r²SCAN+rVV10 predicts that a surface N atom (bonded to 3 Si; 3.7 Å below the adsorbate-free surface's top heavy atom) beside intact adsorbed Mo(NMe2)4 on amorphous Si3N4 (NH2: 4.3 nm⁻², NH: 4.3 nm⁻²) (coverage 0.86 per nm²) (remark: one small patch, and a learned potential made the glass; the surface is metastable, as it has a lower form; partly dissociated, with a bond stretched by over 18%; a bond of the surface opens) has a distance from N to its nearest bonded Si neighbour of 1.73 Å and a length of the longest nitrogen–silicon bond of 1.81 Å.